transition-state theory on rev-vdW-DF2//r2SCAN+rVV10 gives the reaction C8H17S* + H2O → OctSH + OH* at a full inhibitor layer of 1-octanethiol (bound by OctSH + OH* → C8H17S* + H2O; 4.2 per nm²) on amorphous HfO2 with 6.7 OH/nm² (1.19 nm² surface unit cell, gas-phase pressure of 10 Pa) (remark: r2SCAN+rVV10 missed its lab check on layers' densities and losses; one patch of a glass that a learned potential made) a Arrhenius activation energy of the reaction from the adsorbed state (250 °C) of 0.69 eV, a log10 of the rate constant of the reaction from the adsorbed state in s⁻¹ (250 °C) of 6.0, a log10 of the reverse rate constant in s⁻¹ (250 °C) of 2.9, a Arrhenius activation energy of desorption of the gaseous product (250 °C) of 1.48 eV, a log10 of the rate constant of desorption of the gaseous product in s⁻¹ (250 °C) of 6.1 and a log10 of the reaction probability per collision (250 °C) of -2.3.
transition-state theory on HSE06-D3(BJ)//r2SCAN+rVV10 predicts that the reaction C6H15Si* + H2O → C6H16OSi + H* at a full inhibitor layer of butyl(dimethylamino)dimethylsilane (bound by SiMe2(nBu)(NMe2) + H* → SiC6H15* + C2H7N; 2.1 per nm²) on amorphous SiO2 with 4.1 OH per nm² (1.45 nm² cell, gas at 10 Pa) (remark: r2SCAN+rVV10 missed its lab check on layers' densities and losses; a higher saddle may lie on the way; one patch of a glass that a learned potential made; the slab has a lower form) has a Arrhenius activation energy of the reaction from the adsorbed state (250 °C) of 1.46 eV, a log10 of the rate constant of the reaction from the adsorbed state in s⁻¹ (250 °C) of -1.7, a log10 of the reverse rate constant in s⁻¹ (250 °C) of -0.6 and a log10 of the reaction probability per collision (250 °C) of -15.5.
transition-state theory on optB88-vdW//r2SCAN+rVV10 gives the reaction LaCp3 → C15H14La* + H* (by C-H scission, on the surface's metal atoms; LaCp3 = tris(cyclopentadienyl)lanthanum) at a full inhibitor layer of aniline (bound by aniline → C6H6N* + ½ H2; 4.5 per nm²) on clean TiN (100) facet (1.78 nm² surface unit cell, gas-phase pressure of 10 Pa) (remark: not checked against measurements; its electronic state is in doubt; other bonds change too; with estimated vibrations) a Arrhenius activation energy of the reaction from the adsorbed state (250 °C) of 2.89 eV and a log10 of the rate constant of the reaction from the adsorbed state in s⁻¹ (250 °C) of -15.2.
transition-state theory on optB88-vdW//r2SCAN+rVV10 gives the reaction Ru(EtCp)2 → C14H17Ru* + H* (by C-H scission; Ru(EtCp)2 = bis(ethylcyclopentadienyl)ruthenium) at a full inhibitor layer of (dimethylamino)trimethylsilane (bound by SiMe3(NMe2) → SiC5H14N* + ½ H2; 1.9 per nm²) on bare Cu(110) surface (1.08 nm² surface unit cell, gas-phase pressure of 10 Pa) (remark: not checked against measurements; with estimated vibrations) a Arrhenius activation energy of the reaction from the adsorbed state (250 °C) of 1.92 eV, a log10 of the rate constant of the reaction from the adsorbed state in s⁻¹ (250 °C) of -4.9, a log10 of the reverse rate constant in s⁻¹ (250 °C) of 4.8 and a log10 of the reaction probability per collision (250 °C) of -14.6.